Computed values

Co(SCN)2 (space group C2/m, monoclinic) | r2SCAN+rVV10 | interlayer distance in the bulk crystal: 5.81 angstrom | shortest interatomic distance between layers: 3.55 angstrom
Co2B (space group I4/mcm, tetragonal), (101) surface plane, terminated by Co over B | r²SCAN | surface relaxation Δz of the outer Co atoms (relative to the slab center, outward positive): -0.06 angstrom
CdZn4Te4Se (space group Imm2), Li on Cd's site | HSE | trap level E_t − E_v (1−/0): 0.04 eV | trap depth E_c − E_t (1−/0): 1.98 eV
TbFeO3 (space group Pnma), (001) surface, ending in 2 O over O, from the bulk band edges | r2SCAN+U (remark: 4f levels left out) | ionization potential: 5.94 eV
HgZnS2 (space group Cm), (010) surface, ending in HgZnS2 over HgZnS2, from the bulk band edges | r²SCAN | ionization potential: 5.93 eV
C4H4CaO6 (space group C2/c), N on O's site, site 8f at 0.05 0.34 0.99, in equilibrium with the phases into which the crystal would decompose | r2SCAN+rVV10 with HSE06 band edges | formation energy in the +1 charge state with the Fermi level at the valence band maximum: 0.60 eV | formation energy in the 0 charge state with the Fermi level at the valence band maximum: 3.24 eV | formation energy in the -1 charge state with the Fermi level at the valence band maximum: 5.58 eV
MgZnO2 (space group Pmc21, orthorhombic), point defect Li_Zn | r2SCAN with HSE06 band edges (remark: further charges may be stable) | no. of unpaired e⁻ (charge 0): 1 | no. of unpaired e⁻ (charge -1): 0.00
Zn2MoO4(SeO3) (space group P21), (101) surface, ending in O over O, Se (out of MoOSe), MoO (out of MoOSe), 2 O, ZnO2 and Zn, from the bulk band edges | r²SCAN | ionization potential: 8.62 eV
MgZnSe2 (space group P-4m2, tetragonal), point defect Mg_i | r2SCAN+rVV10 with HSE06 band edges (remark: further charges may be stable) | trap level E_t − E_v (0/2+): 2.17 eV | trap depth E_c − E_t (0/2+): 0.77 eV
Lu2Sn2O7 (space group Fd-3m), O vacancy, site 48f at 0.41 0.12 0.12, in the growth that favours it most | r2SCAN with HSE06 band edges (remark: further charges may be stable) | formation energy in the +2 charge state with the Fermi level at the valence band maximum: -3.89 eV | formation energy in the +1 charge state with the Fermi level at the valence band maximum: -1.37 eV | formation energy in the 0 charge state with the Fermi level at the valence band maximum: 0.98 eV
half-Heusler TiCoSb, point defect Sn_Sb, at the chemical potential limit most favorable to the defect | r2SCAN with HSE06 band edges | formation energy ΔE_f with the Fermi level at the center of the bandgap: -0.08 eV
Sn2H3CPO3Cl2 (space group P-1, triclinic), (01-1) surface plane, terminated by SnH over Cl | r2SCAN+rVV10 | surface relaxation Δz of the outer H atoms (relative to the slab center, outward positive): 0.08 angstrom | surface relaxation Δz of the outer Sn atoms (relative to the slab center, outward positive): -0.10 angstrom